Computed values

We ran r2SCAN with spin–orbit coupling on RbAuSiH6 [P1] and found that its valence-band spin splitting Δ<sub>v</sub> is 3 meV, its linear spin-splitting coefficient for holes is 0.07 eV Å and its conduction band spin-splitting energy is 100 meV.

When InY<sub>5</sub>Zn<sub>4</sub> [P4/mmm, #123] is calculated with r²SCAN, the Im ε<sub>inter</sub> at ħω = 3 eV is 14 and the Im ε<sub>inter</sub> at ħω = 5 eV is 5.0.

We ran r²SCAN on GaLa<sub>12</sub>Ni<sub>6</sub> [Im-3, #204] and found that its 5d-projected local density of states at the Fermi level per eV per lanthanum atom is 1.00, its 4f-projected local density of states at the Fermi level per eV per lanthanum atom is 0.11, its 3d-projected local density of states at the Fermi level per eV per nickel atom is 0.25, its 4s-projected local density of states at the Fermi level per eV per gallium atom is 0.047 and its 4p-projected local density of states at the Fermi level per eV per gallium atom is 0.41.

We ran r²SCAN on CoHf<sub>2</sub>P [P2<sub>1</sub>/m, #11] and found that its g(E<sub>F</sub>) is 0.60 per eV per atom.

We ran r²SCAN on Mg<sub>6</sub>SrZn<sub>6</sub> [Immm, #71] and found that its lightness (L*) is 91, its a* is 0.00, its CIELAB b* (+ yellow, − blue) is 0.00 and its CIE 1976 a,b chroma is 1.

When F<sub>5</sub>GeKMn [C2/c, #15] is calculated with r2SCAN+U, the electron effective mass at 3° from the c axis is 0.77 m_e, the effective mass of electrons along the crystallographic b axis is 15 m_e and the m<sub>e</sub>* (3° from a*) is 24 m_e.

We ran r2SCAN+rVV10 on C<sub>12</sub>H<sub>12</sub>Br<sub>2</sub>MnN<sub>4</sub>O<sub>2</sub> [C2/c, #15] and found that its m*<sub>DOS</sub> (electrons) is 7.4 m_e, its effective density of states for electrons at room temperature is 5.1e+20 per cm³, its energy difference from the first conduction band to the next with the same spin is 0.02 eV, its effective mass (holes) is 13 m_e, its hole density-of-states effective mass is 9.1 m_e and its effective density of states in the valence band at room temperature is 6.8e+20 per cm³.

We ran r²SCAN on Ba<sub>2</sub>PPd<sub>8</sub> [Amm2, #38] and found that its elastic tensor component C<sub>11</sub> is 167 GPa, its elastic tensor component C<sub>12</sub> is 74.9 GPa, its elastic tensor component C<sub>13</sub> is 88.2 GPa, its elastic tensor component C<sub>22</sub> is 138 GPa, its elastic tensor component C<sub>23</sub> is 81.9 GPa and its elastic tensor component C<sub>33</sub> is 148 GPa.

We ran r²SCAN on Ca<sub>2</sub>Ir<sub>2</sub>Zn<sub>3</sub> [C2/m, #12] and found that its Im ε<sub>inter</sub> at ħω = 3 eV is 8.2 and its Im ε<sub>inter</sub> at ħω = 5 eV is 5.1.

When Bi<sub>5</sub>O<sub>12</sub>Zr<sub>2</sub> [C2/m, #12] is calculated with HSE06, the theoretical minimum direct energy gap is 1.42 eV.

When AgF<sub>6</sub>SnTl [P312, #149] is calculated with r²SCAN, the effective mass of electrons is 0.69 m_e.

We ran r²SCAN on Ga<sub>4</sub>In<sub>2</sub>O<sub>9</sub> [P-3c1, #165] and found that its band gap pressure coefficient is 42.9 meV/GPa, its theoretical band gap volume deformation potential is -8.99 eV, its theoretical slope of the minimum direct gap vs. ln(V/V<sub>0</sub>) is -9.05 eV and its K is 209 GPa.

When Ni<sub>4</sub>Sb<sub>4</sub>TiZr<sub>2</sub> [I-42m, #121] is calculated with r²SCAN, the ratio of bulk to shear moduli (K/G) is 1.73, the longitudinal sound velocity is 5.35 km/s, the shear-wave speed c<sub>s</sub> is 3.06 km/s, the average sound velocity is 3.40 km/s, the Θ<sub>D</sub> is 375 K and the minimum lattice thermal conductivity is 0.88 W m-1 K-1.

When Au<sub>6</sub>Pd<sub>5</sub>Ti [Cmmm, #65] is calculated with r²SCAN, the unscreened intraband plasma energy is 3.88 eV, the unscreened plasma energy (minimum over polarisation directions) is 3.30 eV, the ħω of the lowest plasmon is 22.19 eV, the Q<sub>LSP</sub> (−ε′/ε″) at 633 nm is 0.36, the percentage of solar radiation absorbed by an opaque slab is 33 % and the fraction of daylight transmitted by a 10-nm-thick film is 19 %.

We ran r²SCAN on delta′-Ti2N [I41/amd] and found that its g(E<sub>F</sub>) is 0.41 per eV per atom.

When As<sub>2</sub>La<sub>2</sub>Pd [P6<sub>3</sub>/mmc, #194] is calculated with HSE06, the theoretical bandgap energy is 0.00 eV.